Relaxed structures from a DFT study of interstitial Be at the 90° Shockley partial in Si (Fd-3m)

They can include metastable forms and reference structures, such as a clean host or a free molecule. Learned potentials proposed many of the starting structures, and made any amorphous part.

The defect in the dipole's cell (BeSi576), relaxed in r2SCAN:
577
Lattice="18.8433 -18.9121 -0.0004 21.0148 18.9121 -0.0003 0 0 15.3992" pbc="T T T"
Si 16.434 -13.017 0.03
Si 23.082 -12.992 0.043
Si 18.653 -12.22 0.029
Si 25.253 -12.155 0.039
Si 11.923 -9.87 0.021
Si 7.477 -6.656 0.047
Si 9.708 -5.792 0.043
Si 32.929 6.635 0.033
Si 26.249 9.063 0.005
Si 21.787 9.846 -0.001
Si 28.49 9.858 0.031
Si 15.167 12.18 0.024
Si 21.762 12.205 0.033
Si 17.356 12.969 0.041
Si 23.976 12.995 0.043
Si 21.009 -16.155 0.089
Si 16.519 -15.378 0.057
Si 9.701 -3.375 0.064
Si 31.777 -2.864 0.117
Si 5.078 -2.749 0.1
Si 37.897 -0.409 0.123
Si 35.596 0.354 0.122
Si 35.311 2.714 0.056
Si 8.646 2.9 0.128
Si 30.642 3.408 0.088
Si 4.34 3.568 0.096
Si 30.682 5.813 0.054
Si 17.289 15.309 0.1
Si 23.884 15.355 0.08
Si 19.444 16.153 0.081
Si 2.5 0.402 0.174
Si 4.753 -0.393 0.251
Si 31.165 -0.626 0.53
Si 9.095 0.622 0.526
Si 11.361 0.63 1.424
Si 28.959 -0.645 1.521
Si 15.735 -0.399 1.701
Si 26.403 -3.609 1.841
Si 13.149 -3.479 1.824
Si 19.89 -3.548 1.844
Si 28.612 -2.931 1.829
Si 15.447 -2.746 1.826
Si 22.124 -2.742 1.845
Si 22.352 -0.388 1.811
Si 17.993 0.392 1.774
Si 24.585 0.419 1.799
Si 18.274 2.741 1.827
Si 11.772 2.913 1.786
Si 20.509 3.546 1.847
Si 13.986 3.598 1.808
Si 14.048 5.937 1.85
Si 15.288 -9.851 1.922
Si 21.937 -9.853 1.92
Si 28.518 -9.791 1.874
Si 17.519 -9.064 1.915
Si 24.133 -9.046 1.915
Si 30.735 -6.782 1.874
Si 17.553 -6.701 1.879
Si 24.15 -6.705 1.882
Si 13.085 -5.862 1.877
Si 19.785 -5.908 1.877
Si 26.354 -5.94 1.865
Si 24.93 2.761 1.862
Si 27.221 3.513 1.886
Si 20.624 5.904 1.877
Si 27.313 5.885 1.908
Si 16.253 6.706 1.868
Si 22.855 6.7 1.891
Si 9.684 6.804 1.865
Si 16.278 9.051 1.904
Si 22.897 9.062 1.921
Si 11.902 9.814 1.874
Si 18.481 9.839 1.919
Si 25.128 9.849 1.935
Si 17.676 -16.155 1.99
Si 19.877 -15.358 1.998
Si 13.081 -13.031 1.962
Si 19.775 -13.003 1.96
Si 15.308 -12.222 1.952
Si 21.974 -12.206 1.959
Si 10.812 -9.037 1.95
Si 10.829 -6.63 1.954
Si 32.913 -5.974 1.957
Si 6.323 -5.887 1.978
Si 32.86 -3.641 2.025
Si 6.255 -3.515 2.012
Si 34.996 -2.773 2.004
Si 8.474 -2.65 2.024
Si 38.995 0.396 2.039
Si 31.931 2.673 2.008
Si 5.441 2.769 2.03
Si 34.164 3.509 1.985
Si 7.567 3.665 2.039
Si 7.506 5.996 1.97
Si 29.575 6.641 1.971
Si 29.602 9.04 1.961
Si 18.452 12.188 1.959
Si 25.112 12.218 1.964
Si 20.645 12.998 1.959
Si 20.555 15.355 2
Si 22.747 16.15 2.01
Si 1.403 -0.404 2.071
Si 34.581 -0.43 2.113
Si 5.821 0.424 2.196
Si 32.295 0.334 2.32
Si 8.097 -0.311 2.385
Si 12.372 -0.306 3.42
Si 28.021 0.312 3.515
Si 14.662 0.404 3.599
Si 12.028 -2.65 3.74
Si 19.059 -0.403 3.715
Si 25.729 -0.397 3.657
Si 21.305 0.407 3.74
Si 14.988 2.749 3.726
Si 10.771 3.763 3.737
Si 18.634 -9.847 3.846
Si 25.223 -9.823 3.845
Si 14.166 -9.056 3.844
Si 20.849 -9.053 3.841
Si 27.42 -9.046 3.804
Si 14.196 -6.675 3.807
Si 20.88 -6.694 3.807
Si 27.423 -6.727 3.793
Si 29.643 -6.049 3.793
Si 16.45 -5.908 3.8
Si 23.094 -5.89 3.804
Si 29.648 -3.746 3.772
Si 16.548 -3.545 3.759
Si 23.195 -3.534 3.773
Si 18.808 -2.756 3.767
Si 25.415 -2.743 3.76
Si 28.38 2.66 3.771
Si 21.589 2.757 3.774
Si 17.209 3.538 3.753
Si 23.846 3.553 3.791
Si 17.317 5.895 3.789
Si 23.958 5.914 3.816
Si 10.776 6.069 3.779
Si 12.994 6.747 3.78
Si 19.533 6.691 3.805
Si 26.211 6.686 3.836
Si 19.573 9.047 3.838
Si 12.998 9.068 3.803
Si 15.197 9.839 3.834
Si 21.785 9.849 3.847
Si 21.003 -16.154 3.93
Si 16.55 -15.356 3.915
Si 16.451 -12.996 3.883
Si 23.079 -12.992 3.89
Si 18.667 -12.207 3.881
Si 25.252 -12.157 3.888
Si 11.927 -9.857 3.875
Si 7.478 -6.655 3.899
Si 9.71 -5.793 3.892
Si 9.702 -3.376 3.913
Si 5.08 -2.746 3.946
Si 35.352 2.752 3.92
Si 30.717 3.381 3.914
Si 4.337 3.567 3.941
Si 30.709 5.796 3.895
Si 32.944 6.655 3.887
Si 26.251 9.063 3.86
Si 28.491 9.861 3.886
Si 15.17 12.174 3.876
Si 21.761 12.208 3.878
Si 17.348 12.995 3.878
Si 23.975 12.999 3.89
Si 17.257 15.347 3.92
Si 23.887 15.358 3.926
Si 19.432 16.157 3.924
Si 31.779 -2.877 3.964
Si 37.951 -0.399 3.979
Si 2.489 0.402 3.999
Si 35.689 0.395 4.001
Si 8.646 2.901 3.977
Si 4.747 -0.391 4.086
Si 31.334 -0.598 4.362
Si 9.098 0.624 4.374
Si 11.361 0.631 5.274
Si 29.087 -0.603 5.357
Si 15.731 -0.399 5.553
Si 22.416 -0.389 5.645
Si 17.988 0.394 5.627
Si 24.685 0.401 5.616
Si 11.772 2.914 5.636
Si 28.519 -9.789 5.727
Si 30.738 -6.773 5.731
Si 17.559 -6.694 5.73
Si 24.167 -6.689 5.733
Si 13.085 -5.859 5.728
Si 19.792 -5.902 5.728
Si 26.373 -5.915 5.716
Si 26.44 -3.576 5.69
Si 13.148 -3.478 5.675
Si 19.901 -3.543 5.696
Si 28.657 -2.887 5.676
Si 15.446 -2.746 5.677
Si 22.138 -2.737 5.697
Si 18.27 2.743 5.677
Si 24.967 2.749 5.699
Si 20.504 3.546 5.696
Si 27.271 3.477 5.711
Si 13.984 3.601 5.659
Si 14.047 5.941 5.7
Si 20.622 5.903 5.726
Si 27.334 5.86 5.747
Si 16.254 6.704 5.718
Si 22.852 6.703 5.739
Si 9.683 6.806 5.717
Si 11.902 9.821 5.729
Si 17.7 -16.144 5.845
Si 13.094 -13.019 5.816
Si 19.787 -12.993 5.812
Si 15.32 -12.212 5.805
Si 21.984 -12.197 5.81
Si 15.295 -9.842 5.774
Si 21.948 -9.842 5.771
Si 17.526 -9.057 5.767
Si 10.814 -9.032 5.803
Si 24.143 -9.033 5.766
Si 10.829 -6.626 5.806
Si 32.922 -5.976 5.808
Si 6.322 -5.882 5.825
Si 34.186 3.523 5.841
Si 7.505 5.998 5.82
Si 29.593 6.626 5.812
Si 16.281 9.046 5.752
Si 29.608 9.032 5.808
Si 22.896 9.064 5.769
Si 18.479 9.846 5.762
Si 25.126 9.854 5.783
Si 18.451 12.199 5.794
Si 25.111 12.222 5.811
Si 20.648 12.998 5.806
Si 20.555 15.353 5.838
Si 19.896 -15.349 5.851
Si 32.872 -3.644 5.869
Si 6.256 -3.511 5.859
Si 35.009 -2.766 5.853
Si 8.476 -2.649 5.872
Si 1.438 -0.4 5.918
Si 39.053 0.411 5.884
Si 31.967 2.658 5.863
Si 5.437 2.771 5.877
Si 7.564 3.666 5.888
Si 22.749 16.151 5.853
Si 34.671 -0.414 5.968
Si 5.819 0.424 6.035
Si 8.095 -0.31 6.229
Si 32.405 0.326 6.195
Si 12.367 -0.305 7.271
Si 28.115 0.291 7.409
Si 14.657 0.405 7.449
Si 25.791 -0.391 7.515
Si 27.434 -6.709 7.646
Si 29.652 -6.018 7.649
Si 16.452 -5.906 7.65
Si 29.667 -3.707 7.635
Si 16.551 -3.543 7.608
Si 23.217 -3.525 7.625
Si 18.812 -2.754 7.614
Si 25.443 -2.731 7.614
Si 12.025 -2.649 7.591
Si 19.076 -0.402 7.553
Si 21.333 0.404 7.567
Si 28.403 2.649 7.627
Si 14.987 2.749 7.576
Si 21.597 2.756 7.613
Si 17.208 3.54 7.604
Si 23.855 3.549 7.62
Si 10.768 3.763 7.587
Si 17.316 5.897 7.641
Si 10.775 6.069 7.63
Si 12.993 6.749 7.631
Si 16.463 -12.988 7.735
Si 23.085 -12.986 7.743
Si 18.676 -12.2 7.733
Si 25.257 -12.149 7.74
Si 11.931 -9.855 7.727
Si 18.641 -9.841 7.697
Si 25.229 -9.814 7.696
Si 14.169 -9.053 7.696
Si 20.856 -9.046 7.692
Si 27.426 -9.032 7.655
Si 7.475 -6.651 7.744
Si 14.198 -6.672 7.658
Si 20.889 -6.687 7.657
Si 23.104 -5.881 7.654
Si 9.708 -5.791 7.743
Si 30.721 5.791 7.744
Si 23.961 5.911 7.656
Si 19.533 6.692 7.651
Si 26.214 6.682 7.666
Si 32.953 6.658 7.74
Si 19.574 9.047 7.681
Si 12.998 9.072 7.655
Si 26.251 9.061 7.7
Si 15.201 9.832 7.683
Si 21.786 9.848 7.696
Si 28.489 9.865 7.725
Si 15.18 12.164 7.721
Si 21.764 12.206 7.725
Si 17.358 12.986 7.724
Si 23.977 12.998 7.739
Si 21.011 -16.149 7.786
Si 16.569 -15.346 7.768
Si 9.699 -3.374 7.764
Si 31.81 -2.861 7.808
Si 5.082 -2.746 7.794
Si 38.024 -0.396 7.817
Si 2.518 0.409 7.846
Si 35.794 0.414 7.826
Si 35.377 2.76 7.77
Si 8.643 2.901 7.827
Si 30.739 3.37 7.762
Si 4.343 3.573 7.794
Si 17.279 15.336 7.758
Si 23.889 15.357 7.772
Si 19.451 16.153 7.768
Si 4.764 -0.389 7.935
Si 31.433 -0.566 8.221
Si 9.088 0.622 8.226
Si 11.354 0.63 9.125
Si 29.167 -0.572 9.332
Si 15.735 -0.399 9.397
Si 24.682 0.406 9.448
Si 13.148 -3.478 9.525
Si 19.904 -3.542 9.542
Si 15.446 -2.745 9.525
Si 22.142 -2.735 9.542
Si 22.417 -0.386 9.486
Si 17.995 0.393 9.465
Si 18.275 2.742 9.524
Si 24.955 2.754 9.538
Si 11.77 2.912 9.486
Si 20.511 3.547 9.54
Si 27.246 3.495 9.533
Si 13.983 3.598 9.508
Si 14.048 5.937 9.548
Si 15.297 -9.841 9.625
Si 21.951 -9.838 9.623
Si 28.521 -9.784 9.577
Si 17.528 -9.056 9.617
Si 24.148 -9.025 9.617
Si 30.739 -6.757 9.587
Si 17.561 -6.694 9.58
Si 24.175 -6.679 9.584
Si 13.084 -5.86 9.578
Si 19.794 -5.9 9.577
Si 26.381 -5.898 9.57
Si 26.464 -3.556 9.552
Si 28.689 -2.861 9.561
Si 20.624 5.905 9.573
Si 27.323 5.872 9.584
Si 29.579 6.647 9.638
Si 16.253 6.705 9.571
Si 22.856 6.699 9.584
Si 9.685 6.81 9.567
Si 16.281 9.05 9.607
Si 29.602 9.045 9.647
Si 22.897 9.062 9.617
Si 11.902 9.832 9.58
Si 18.485 9.835 9.609
Si 25.128 9.849 9.63
Si 18.462 12.182 9.636
Si 17.703 -16.145 9.702
Si 19.897 -15.346 9.706
Si 13.102 -13.018 9.668
Si 19.789 -12.991 9.665
Si 15.326 -12.211 9.657
Si 21.986 -12.193 9.663
Si 10.812 -9.032 9.652
Si 10.828 -6.626 9.656
Si 32.935 -5.99 9.654
Si 6.321 -5.885 9.676
Si 32.906 -3.665 9.691
Si 6.252 -3.513 9.711
Si 35.042 -2.788 9.693
Si 8.471 -2.649 9.724
Si 39.106 0.418 9.725
Si 31.991 2.671 9.723
Si 5.439 2.772 9.731
Si 34.208 3.524 9.698
Si 7.566 3.667 9.74
Si 7.507 6 9.671
Si 25.11 12.219 9.661
Si 20.655 12.993 9.654
Si 20.568 15.347 9.685
Si 22.759 16.15 9.701
Si 1.473 -0.398 9.762
Si 34.829 -0.424 9.776
Si 5.811 0.424 9.897
Si 32.619 0.37 10.007
Si 8.089 -0.311 10.085
Si 12.37 -0.305 11.119
Si 27.997 0.35 11.249
Si 14.662 0.404 11.296
Si 12.025 -2.649 11.44
Si 31.008 -0.659 11.417
Si 19.068 -0.403 11.396
Si 25.715 -0.374 11.388
Si 21.319 0.406 11.406
Si 14.99 2.749 11.424
Si 10.77 3.762 11.437
Si 18.636 -9.848 11.547
Si 25.231 -9.812 11.546
Si 14.163 -9.06 11.545
Si 20.851 -9.049 11.542
Si 27.427 -9.029 11.505
Si 14.195 -6.677 11.508
Si 20.885 -6.691 11.507
Si 27.433 -6.704 11.498
Si 29.651 -6.012 11.512
Si 16.448 -5.91 11.498
Si 23.1 -5.881 11.504
Si 29.697 -3.695 11.512
Si 16.548 -3.546 11.456
Si 23.208 -3.526 11.474
Si 18.808 -2.756 11.459
Si 25.43 -2.723 11.465
Si 28.338 2.691 11.463
Si 21.595 2.756 11.462
Si 17.212 3.538 11.451
Si 23.854 3.549 11.469
Si 17.319 5.895 11.49
Si 23.96 5.911 11.506
Si 10.777 6.068 11.478
Si 12.996 6.746 11.477
Si 19.535 6.693 11.502
Si 26.214 6.68 11.518
Si 19.574 9.05 11.535
Si 13.002 9.067 11.499
Si 15.2 9.841 11.539
Si 21.787 9.847 11.547
Si 21.01 -16.152 11.64
Si 16.551 -15.364 11.628
Si 16.452 -13.005 11.588
Si 23.085 -12.987 11.593
Si 18.667 -12.208 11.585
Si 25.257 -12.148 11.59
Si 11.925 -9.863 11.576
Si 7.475 -6.655 11.596
Si 9.707 -5.791 11.592
Si 9.699 -3.374 11.614
Si 31.869 -2.871 11.627
Si 5.078 -2.747 11.649
Si 35.362 2.709 11.632
Si 30.659 3.423 11.559
Si 4.342 3.571 11.646
Si 30.691 5.823 11.565
Si 32.936 6.646 11.583
Si 26.25 9.059 11.551
Si 28.489 9.859 11.577
Si 15.179 12.176 11.583
Si 21.762 12.206 11.58
Si 17.372 12.961 11.566
Si 23.976 12.997 11.591
Si 17.306 15.298 11.593
Si 23.884 15.357 11.628
Si 19.468 16.146 11.614
Si 38.094 -0.399 11.653
Si 2.494 0.403 11.723
Si 35.886 0.375 11.678
Si 8.645 2.9 11.677
Si 4.749 -0.391 11.799
Si 9.092 0.622 12.077
Be 32.853 -0.556 12.512
Si 11.359 0.63 12.974
Si 15.736 -0.399 13.246
Si 22.365 -0.388 13.339
Si 28.908 -0.426 13.265
Si 17.996 0.392 13.315
Si 24.607 0.414 13.311
Si 11.772 2.912 13.335
Si 28.522 -9.789 13.424
Si 30.743 -6.781 13.428
Si 17.546 -6.712 13.428
Si 24.174 -6.675 13.433
Si 13.083 -5.86 13.427
Si 19.78 -5.913 13.425
Si 26.382 -5.887 13.418
Si 19.888 -3.552 13.39
Si 13.148 -3.478 13.374
Si 26.469 -3.537 13.395
Si 28.693 -2.801 13.411
Si 15.447 -2.746 13.374
Si 22.122 -2.741 13.389
Si 18.275 2.742 13.374
Si 24.94 2.756 13.399
Si 20.51 3.546 13.39
Si 27.235 3.499 13.41
Si 13.986 3.598 13.357
Si 14.049 5.937 13.397
Si 20.625 5.904 13.424
Si 27.318 5.874 13.446
Si 16.255 6.704 13.42
Si 22.856 6.699 13.436
Si 9.685 6.806 13.415
Si 11.907 9.814 13.425
Si 19.786 -12.996 13.514
Si 15.272 -12.268 13.502
Si 21.984 -12.195 13.512
Si 15.269 -9.881 13.472
Si 21.95 -9.839 13.471
Si 17.505 -9.082 13.465
Si 10.81 -9.034 13.501
Si 24.147 -9.023 13.466
Si 10.827 -6.627 13.505
Si 32.915 -5.95 13.505
Si 6.321 -5.886 13.526
Si 35.111 -2.851 13.543
Si 34.765 -0.538 13.509
Si 31.723 2.646 13.536
Si 34.07 3.381 13.526
Si 34.047 5.798 13.507
Si 7.507 5.997 13.52
Si 29.579 6.633 13.502
Si 16.281 9.048 13.457
Si 29.602 9.035 13.503
Si 22.897 9.062 13.469
Si 18.482 9.842 13.466
Si 25.128 9.848 13.481
Si 18.455 12.192 13.503
Si 25.11 12.218 13.512
Si 20.651 12.994 13.511
Si 20.555 15.348 13.548
Si 17.698 -16.155 13.554
Si 19.893 -15.352 13.557
Si 32.922 -3.603 13.589
Si 6.253 -3.514 13.562
Si 8.472 -2.65 13.575
Si 1.433 -0.404 13.648
Si 39.042 0.399 13.629
Si 5.439 2.77 13.581
Si 7.566 3.665 13.59
Si 22.748 16.148 13.561
Si 31.152 0.331 13.735
Si 5.814 0.423 13.749
Si 8.092 -0.311 13.935
Si 12.373 -0.305 14.969
Si 14.664 0.404 15.147
Si 27.804 0.362 15.183
Si 27.421 -6.725 15.34
Si 29.64 -6.05 15.338
Si 16.446 -5.912 15.347
Si 29.655 -3.745 15.328
Si 16.546 -3.547 15.306
Si 23.182 -3.542 15.319
Si 18.805 -2.757 15.312
Si 25.399 -2.75 15.313
Si 12.027 -2.649 15.29
Si 19.06 -0.404 15.254
Si 25.587 -0.396 15.258
Si 21.306 0.407 15.272
Si 14.991 2.749 15.275
Si 21.589 2.757 15.317
Si 17.212 3.537 15.302
Si 23.846 3.554 15.329
Si 10.771 3.762 15.286
Si 17.319 5.894 15.34
Si 10.777 6.067 15.327
Si 12.996 6.742 15.328
Si 18.626 -9.858 15.394
Si 25.223 -9.822 15.394
Si 14.16 -9.065 15.392
Si 20.842 -9.06 15.389
Si 27.42 -9.045 15.351
Si 14.193 -6.681 15.355
Si 20.872 -6.702 15.355
Si 23.085 -5.896 15.352
Si 28.307 2.685 15.361
Si 23.958 5.915 15.361
Si 19.535 6.692 15.353
Si 26.21 6.686 15.376
Si 19.573 9.049 15.388
Si 13.001 9.063 15.351
Si 15.195 9.843 15.382
